DFT results

formula	space group	method	modulus of rigidity [GPa]	Young's modulus [GPa]
HgTeS3	P21/c, #14	DFT-r2SCAN	11	29
CsCuTeS3	P213, #198	r2SCAN+rVV10	4	10